crystal & case & theory & remark & result \\
\hline
β-Si3N4(0001) with 6.0 NH2 and 6.0 NH per nm² & etch step (*N)SiF3 + H2(g) → *NH + SiHF3(g) (H2 breaking the last Si-N back bond; once the site has reacted with 2 HF; the site also has a dative bond), 1.50 nm² cell & r²SCAN+rVV10 & the reference surface relaxed to a lower form; charges from the smooth valence density & net atomic charge of the reacting Si in the TS from Bader analysis 3.22 e; net atomic charge of the reacting N in the TS from Bader analysis -2.14 e \\
amorphous SiO$_{2}$ surface bearing 4.1 OH groups per nm² & reaction [C2H3O2]* + HfCp(OMe)3 → OMe* + [C2H3O2]Hf(C5H5)(OMe)2 (HfCp(OMe)3 = (cyclopentadienyl)trimethoxohafnium) at a full inhibitor layer of acetic acid (bound by AcOH + OH* → C2H3O2* + H2O; 3.4 per nm²), less one molecule per cell,, 1.45 nm² of surface per supercell & r²SCAN+rVV10 & one patch of a glass that a learned potential made; the slab has a lower form & partial charge of the reacting Si atom at the transition state from Bader analysis 3.33 e; partial charge of the reacting Hf atom at the transition state from Bader analysis 2.53 e \\
hydroxylated α-Al2O3(0001), with 15.3 bridging OH per nm² & reaction O-H* + SiPh(OMe)3 → O-SiPh(OMe)2* + MeOH (first ligand exchange), 1.37 nm² cell & r²SCAN+rVV10 & - & QTAIM (Bader) charge of the reacting Si atom at the transition state 3.23 e \\
4H-SiC(0001) slab with every top-layer silicon atom terminated by one hydrogen atom & reaction Si-H* + MoO2Cl2 → Si-MoO2Cl* + HCl, 0.98 nm² of surface per supercell & r²SCAN+rVV10 & on the hexagonally stacked one of this polytype's two terraces & partial charge of the reacting Si atom at the transition state from Bader analysis 2.09 e; partial charge of the reacting H atom at the transition state from Bader analysis 0.20 e; partial charge of the reacting Mo atom at the transition state from Bader analysis 2.17 e; partial charge of the reacting Cl atom at the transition state from Bader analysis -0.37 e \\